Computed values

r2SCAN+rVV10 gives La2PSe (space group Pmmn) a volume per atom of 27.9 Å³ per atom.

r²SCAN predicts that BaMg2InSn (space group P4/nmm) (remark: metallic, and in good metals electrons carry most of the heat) has a bulk/shear modulus ratio of 1.55, a longitudinal sound velocity of 3.89 km/s, a transverse sound velocity of 2.29 km/s, an average sound velocity of 2.54 km/s, a θ_D of 245 K and a minimum lattice thermal conductivity κ_min of 0.50 W m-1 K-1.

r²SCAN gives monoclinic MoV₅ (space group C2/m, #12) a calculated band-gap energy of 0.00 eV.

r²SCAN predicts that MoNiSi (space group Pnma) has a DOS at E_F of 0.55 per eV per atom.